[ωB97X-D3(BJ)] gaseous MoO2(NH2)(iPr-amd)⁻, doublet, anion of: amido(N,N'-diisopropylacetamidinato)dioxomolybdenum: largest N–Mo–O bond angle = 146 degrees, O-Mo-O bond angle = 112 degrees